DFT results

[PET-OMat-S+D3(BJ) (machine-learned potential)] CsHgBr3 (No. 186): energy per atom referenced to the Pm-3m structure = -4.02 meV atom⁻¹
[r2SCAN+D3(BJ)] BiSe (No. 216) (remark: doubtful: it includes the strain energy of another functional's geometry): ΔHf = 0.14 eV per atom; vs measured: BiSe (P-3m1): formation enthalpy -44 kJ/mol (298.15 K, solution calorimetry)
[GW (G0W0 from PBE)] WMoSSe3 (No. 156): calculated Eg = 1.14 eV
[DFT-LDA] Sc3LaB (No. 221): K0 = 68 GPa